Relaxed structures from a DFT study of Te on Si's site next to Zn on Si's site in Si (Fd-3m)

They can include metastable forms, forms that only their symmetry keeps from distorting, and reference structures, such as a clean host or a free molecule. Many lattices were held, and may come from another functional. Learned potentials proposed many of the starting structures, and made any amorphous part.

A supercell with the defect (214 Si, 1 Te and 1 Zn atoms), relaxed in r2SCAN:
216
Lattice="16.3327 0 0 0 0 16.3327 0 -16.3327 0" pbc="T T T"
Si 0.684 -15.652 0.688
Si 6.128 -15.651 0.683
Si 11.568 -15.654 0.683
Si 3.407 -12.927 0.684
Si 8.847 -12.93 0.681
Si 14.292 -12.93 0.683
Si 0.684 -10.208 0.681
Si 6.125 -10.207 0.682
Si 11.568 -10.208 0.68
Si 3.404 -7.485 0.684
Si 8.846 -7.487 0.682
Si 14.289 -7.49 0.682
Si 0.681 -4.766 0.684
Si 6.123 -4.767 0.684
Si 11.565 -4.769 0.683
Si 3.404 -2.043 0.685
Si 8.845 -2.045 0.683
Si 14.289 -2.046 0.688
Si 4.766 -14.291 2.042
Si 10.208 -14.29 2.041
Si 15.653 -14.289 2.043
Si 2.045 -11.56 2.036
Si 7.486 -11.569 2.041
Si 12.929 -11.569 2.04
Si 15.654 -8.854 2.033
Si 4.766 -8.845 2.043
Si 10.208 -8.847 2.041
Si 2.045 -6.124 2.045
Si 7.484 -6.126 2.043
Si 12.93 -6.127 2.041
Si 4.764 -3.406 2.045
Si 10.199 -3.406 2.036
Si 15.654 -3.405 2.046
Si 2.044 -0.683 2.047
Si 7.492 -0.681 2.036
Si 12.928 -0.68 2.043
Si 3.407 -15.652 3.403
Si 8.844 -15.651 3.399
Si 14.297 -15.658 3.404
Si 0.685 -12.917 3.388
Si 6.125 -12.93 3.402
Si 11.568 -12.93 3.4
Si 3.405 -10.205 3.404
Si 8.846 -10.208 3.402
Si 14.289 -10.206 3.398
Si 0.68 -7.5 3.389
Si 6.122 -7.484 3.405
Si 11.568 -7.487 3.402
Si 3.396 -4.757 3.412
Si 8.844 -4.766 3.404
Si 14.289 -4.77 3.402
Si 0.683 -2.046 3.409
Si 6.137 -2.042 3.391
Si 11.555 -2.045 3.388
Si 2.041 -14.272 4.742
Si 15.659 -6.144 4.743
Si 12.91 -3.402 4.741
Si 4.781 -0.687 4.746
Si 7.486 -14.291 4.761
Si 12.932 -14.293 4.756
Si 4.766 -11.567 4.761
Si 10.208 -11.569 4.761
Si 15.658 -11.561 4.754
Si 2.046 -8.842 4.763
Si 7.485 -8.845 4.762
Si 12.93 -8.847 4.761
Si 4.761 -6.121 4.766
Si 10.206 -6.126 4.762
Si 2.038 -3.4 4.781
Si 7.482 -3.406 4.763
Si 10.2 -0.685 4.755
Si 15.655 -0.683 4.768
Si 6.125 -15.652 6.12
Si 0.714 -15.65 6.098
Si 11.556 -15.647 6.112
Si 3.407 -12.931 6.12
Si 8.844 -12.927 6.12
Si 14.286 -12.917 6.112
Si 0.682 -10.203 6.122
Si 6.124 -10.205 6.123
Si 11.565 -10.206 6.12
Si 3.396 -7.476 6.131
Si 8.844 -7.485 6.123
Si 14.29 -7.486 6.119
Si 0.651 -4.779 6.11
Si 6.115 -4.758 6.131
Si 11.569 -4.769 6.12
Si 14.287 -2.075 6.097
Si 3.414 -2.015 6.113
Si 8.842 -2.043 6.123
Si 15.686 -14.269 7.444
Si 12.91 -0.711 7.445
Si 4.785 -14.272 7.486
Si 10.201 -14.29 7.482
Si 2.05 -11.563 7.477
Si 7.492 -11.56 7.482
Si 12.93 -11.561 7.482
Si 10.2 -8.852 7.482
Si 4.765 -8.842 7.482
Si 15.655 -8.841 7.482
Si 2.039 -6.106 7.488
Si 7.483 -6.124 7.482
Si 12.912 -6.145 7.486
Si 4.746 -3.4 7.489
Si 10.205 -3.409 7.478
Si 15.618 -3.433 7.451
Si 7.48 -0.683 7.483
Si 2.073 -0.644 7.455
Zn 0.882 -2.245 8.644
Si 14.163 -15.52 8.731
Si 8.839 -15.652 8.843
Si 3.43 -15.649 8.814
Si 0.682 -12.916 8.846
Si 6.139 -12.917 8.842
Si 11.546 -12.907 8.836
Si 3.405 -10.203 8.846
Si 8.847 -10.207 8.843
Si 14.291 -10.2 8.842
Si 0.685 -7.48 8.843
Si 6.138 -7.499 8.847
Si 11.556 -7.5 8.842
Si 8.843 -4.766 8.846
Si 14.29 -4.788 8.812
Si 6.119 -2.046 8.844
Si 11.556 -2.042 8.847
Si 3.417 -4.778 8.876
Si 2.083 -14.269 10.174
Si 7.485 -14.289 10.207
Si 12.889 -14.249 10.225
Si 4.773 -11.561 10.202
Si 10.199 -11.559 10.21
Si 15.656 -11.555 10.204
Si 7.494 -8.854 10.206
Si 2.045 -8.841 10.205
Si 12.93 -8.844 10.207
Si 4.784 -6.144 10.201
Si 10.201 -6.134 10.203
Si 15.657 -6.118 10.203
Si 2.076 -3.432 10.241
Si 7.481 -3.405 10.206
Si 12.91 -3.443 10.175
Si 4.76 -0.683 10.205
Si 10.195 -0.683 10.205
Te 15.673 -0.703 10.186
Si 6.123 -15.658 11.563
Si 11.551 -15.655 11.567
Si 3.416 -12.917 11.574
Si 8.845 -12.93 11.568
Si 14.294 -12.912 11.566
Si 0.685 -10.2 11.569
Si 6.129 -10.206 11.571
Si 11.569 -10.205 11.567
Si 3.408 -7.486 11.57
Si 8.845 -7.49 11.571
Si 14.298 -7.483 11.562
Si 0.715 -4.788 11.569
Si 6.126 -4.77 11.571
Si 11.557 -4.777 11.574
Si 3.43 -2.075 11.573
Si 8.839 -2.046 11.57
Si 0.796 -15.52 11.697
Si 14.158 -2.157 11.701
Si 4.771 -14.292 12.928
Si 10.203 -14.287 12.934
Si 2.046 -11.561 12.93
Si 7.487 -11.569 12.931
Si 12.927 -11.563 12.933
Si 4.766 -8.847 12.93
Si 10.209 -8.848 12.93
Si 15.653 -8.844 12.93
Si 2.041 -6.145 12.948
Si 7.486 -6.127 12.93
Si 12.933 -6.131 12.927
Si 4.786 -3.402 12.949
Si 10.201 -3.407 12.93
Si 15.685 -3.443 12.95
Si 7.484 -0.68 12.932
Si 15.635 -14.249 12.971
Si 2.082 -0.711 12.95
Si 12.887 -0.664 12.973
Si 8.844 -15.654 14.292
Si 14.293 -15.655 14.309
Si 3.416 -15.647 14.304
Si 0.691 -12.908 14.313
Si 6.127 -12.93 14.292
Si 11.569 -12.929 14.291
Si 3.408 -10.205 14.295
Si 8.847 -10.208 14.292
Si 14.293 -10.205 14.291
Si 0.685 -7.5 14.304
Si 6.125 -7.487 14.292
Si 11.569 -7.488 14.291
Si 3.407 -4.769 14.291
Si 8.844 -4.769 14.295
Si 14.286 -4.777 14.303
Si 11.545 -2.053 14.315
Si 0.68 -2.042 14.304
Si 6.139 -2.046 14.305
Si 2.045 -14.29 15.659
Si 7.487 -14.29 15.652
Si 12.926 -14.287 15.657
Si 4.767 -11.569 15.652
Si 10.208 -11.568 15.653
Si 15.65 -11.559 15.661
Si 2.045 -8.852 15.66
Si 7.486 -8.847 15.652
Si 12.93 -8.848 15.651
Si 4.766 -6.126 15.654
Si 10.208 -6.128 15.652
Si 15.657 -6.134 15.659
Si 2.049 -3.409 15.655
Si 7.491 -3.406 15.66
Si 12.93 -3.407 15.659
Si 4.773 -0.685 15.66
Si 10.197 -0.678 15.663
Si 15.655 -0.683 15.665
